Calculated properties

With r2SCAN+rVV10, we obtain for P63/mmc Mg(0001) on P63/mmc GaS(0001) (remark: this method failed a lab check: work of separation) a work of separation per unit area of 0.215 J m⁻².
With r2SCAN+rVV10, we obtain for RbTbSe2(10-14) covered by Ba2ZnSb2(110), coincidence cell 2 a work of separation per unit area of 0.377 J m⁻², a shortest nearest-neighbor distance across the interface of 3.27 Å and a potential step due to the interface dipole of -0.189 eV.